Computed values

At the r2SCAN level, a neutral Te vacancy (site 4 of 5) in BiSb3SeTe5 (space group Cm) (30-atom cell, from the pure elements) (remark: doubtful: it includes the strain energy of another functional's geometry) shows a formation energy of 1.44 eV.

At the LDA level, a neutral B-on-P antisite in B2NP (space group R3m) (28-atom cell, from the pure elements) shows a formation energy of 0.69 eV.

According to PBE+D3(BJ), C_i[0] in hexagonal SnC (space group P63mc, no. 186) (in the tin-rich limit, using a cell of 36 atoms) (remark: doubtful: it includes the strain energy of another functional's geometry) has a formation energy of 3.32 eV.

According to SCAN, V_Si[0] in willemite-II Si3N4 (in the silicon-rich limit, using a cell of 28 atoms) (remark: doubtful: it includes the strain energy of another functional's geometry) has a formation energy of 10.25 eV.

According to WC, a neutral Pb interstitial in Pb6SnSe7 (space group I4/mmm) (28-atom cell, from the pure elements) (remark: doubtful: it includes the strain energy of another functional's geometry) has a formation energy of 2.12 eV.

According to PBE+D3(BJ), H_i[0] in trigonal HfSe2 (space group P-3m1, no. 164) (-1.5% biaxial (0001) strain, 27-atom supercell, Hf-rich conditions) has a formation energy of 0.97 eV.

According to PET-OMat-S (machine-learned potential), H_i[0] in tetragonal HfZrGeSnO8 (space group I-4, no. 82) (relative to the pure elements, supercell of 24 atoms) has a formation energy of 2.92 eV.

According to PBEsol+D3(BJ), Al_P[0] (site 2 of 3) in rhombohedral Al4P3As (space group R3m, no. 160) (relative to the pure elements, supercell of 32 atoms) (remark: doubtful: it includes the strain energy of another functional's geometry) has a formation energy of 3.87 eV.

At the PBEsol level, P_In[0] in orthorhombic InGa2AlP4 (space group Amm2, no. 38) (relative to the pure elements, supercell of 32 atoms) shows a formation energy of 2.08 eV.

At the MACE-MPA-0 (machine-learned potential) level, V_Ge[0] (site 2 of 2) in 4H-Ge (relative to the pure elements, supercell of 32 atoms) shows a formation energy of 1.96 eV.

According to rev-vdW-DF2, a neutral Bi-on-Te antisite (site 2 of 7) in GeBi3SbTe7 (space group P3m1) (36-atom cell, from the pure elements) (remark: doubtful) has a formation energy of 1.24 eV.

At the LDA level, a neutral O vacancy in α-quartz SiO2 (space group P3121) (27-atom cell, Si-rich) (remark: doubtful: it includes the strain energy of another functional's geometry) shows a formation energy of 1.23 eV.

At the r2SCAN level, Sn_Ge[0] in trigonal Si2GeSn (space group P3m1, no. 156) (relative to the pure elements, supercell of 36 atoms) shows a formation energy of 0.12 eV.

At the PBE+D3(BJ) level, a neutral S-on-Mo antisite (next to 6 Se) in W2Mo2S3Se5 (space group P3m1) (36-atom cell, from the pure elements) shows a formation energy of 4.79 eV.

According to PBE, V_Ti[0] in tetragonal Ba2TiO4 (space group I4/mmm, no. 139) (relative to the pure elements, supercell of 35 atoms) has a formation energy of 13.33 eV.

According to PBE, Ge_i[0] in hexagonal Ge3Si3N8 (space group P-6, no. 174) (relative to the pure elements, supercell of 28 atoms) has a formation energy of 5.29 eV.